| Compound | Space group | System | Functional | Remark | Result |
|---|---|---|---|---|---|
| rhombohedral RbLaS₂ | R3̄m | - | DFT (r2SCAN) | without LO-TO splitting | highest-frequency Γ mode without LO–TO splitting 243 cm⁻¹ |
| monoclinic Ga₆P₄SbAs | Cm | cell parameters taken from Al₆P₄SbAs | DFT (PBEsol) | - | computed E_g^dir 0.644 eV |